First-principles data

compound & space group & theory & remark & Debye temperature from elastic wave velocities [K] \\
\hline
indium selenide (In$_3$Se$_4$) & C2/m & PBEsol & - & 195.6 \\
CsY2TlSe4 & P-6m2 & PBEsol & - & 213.9 \\
intermetallic Ba$_3$Ag$_7$In$_2$ & R-3m & r2SCAN & - & 142.0 \\
Mg$_6$SSe$_5$ & C2/m & PBEsol & - & 412.3 \\
intermetallic MgRh$_2$Ni & I-4m2 & PBEsol & - & 420.3 \\
PtSbAs & P21/c & PBEsol & - & 291.7 \\
barium strontium zinc oxide (BaSrZn$_2$O$_4$) & Amm2 & rigid-ion Morse (force field) & - & 348.0 \\
intermetallic Ca$_3$Cu$_7$Mg$_2$ & R-3m & PBEsol & - & 284.5 \\
intermetallic HfPt$_3$Pd$_4$ & Immm & PBEsol & - & 312.2 \\
intermetallic CaAgCu$_2$Ni$_2$ & Imm2 & HSE06 & - & 336.0 \\
intermetallic Co$_2$PdPt & P-1 & EAM (force field) & - & 279.0 \\
Cs5Na3Te8 & Cm & PET-OMat-S+D3(BJ) (machine-learned potential) & - & 103.9 \\
intermetallic TiNbVSn & F-43m & PBEsol & - & 321.3 \\
La3Au2 & Fmmm & HSE06 & - & 163.2 \\
intermetallic Au$_2$Cu$_{13}$ & P-1 & PBEsol & - & 302.4 \\
Cu2CoBr4 & I-42m & PBEsol & - & 177.1 \\
V8Ga2PbSi & I4/mmm & PET-OMAD-S (machine-learned potential) & - & 390.9 \\
Fe4NiAl3 & Cmmm & EAM (force field) & - & 422.0 \\
intermetallic Zr$_2$Co$_2$Al & Immm & PBEsol & - & 353.3 \\
intermetallic AuAg$_4$In & C2/m & PBEsol & - & 202.3 \\
intermetallic VIrCoAl & F-43m & PBEsol & - & 418.2 \\
Lu$_2$Hf$_4$C$_3$N$_3$ & P2/m & SevenNet-l3i5 (machine-learned potential) & - & 475.0 \\
TiAl2Cu2 & R-3m & MACE-MPA-0 (machine-learned potential) & - & 291.4 \\
Cd5STeSe3 & Cm & PET-MAD-S 1.6 (machine-learned potential) & - & 237.3 \\
intermetallic VZn$_2$CdGa$_3$ & C2/m & r2SCAN & - & 364.3 \\
intermetallic CaMg$_5$ZnCu & Imm2 & PET-OMat-S (machine-learned potential) & - & 292.2 \\
intermetallic TaIrRhCo & P-1 & r2SCAN & - & 455.1 \\
sodium silver gold carbide (Na$_3$AgAu$_2$C$_6$) & C2/m & HSE06 & - & 267.7 \\
AlNbO$_4$ (aluminum niobate) & C2/c & SevenNet-0 (machine-learned potential) & - & 658.4 \\
intermetallic TaRh$_6$Pt$_5$ & Cmmm & PBEsol & - & 390.4 \\
Sn$_2$GeSi & Pm & PET-OMAD-S (machine-learned potential) & - & 241.7 \\
strontium bismuth zirconium oxide (SrBi$_2$ZrO$_6$) & R3 & PBEsol & doubtful: two programs disagree under PBEsol & 233.7 \\